Within r2SCAN+U, Ni2SiO4 (nickel(II) orthosilicate) in Imma, no. 74 is found to have a bulk modulus B0 of 204 GPa. As measured, Ni2SiO4 (spinel (γ), Fd-3m) has a bulk modulus of 214 GPa (298 K, isothermal, K0' set to 4.0, X-ray diffraction).
GeSnY in Cmcm, no. 63 was studied in r²SCAN, where its volume equals 23.9 Å3/atom.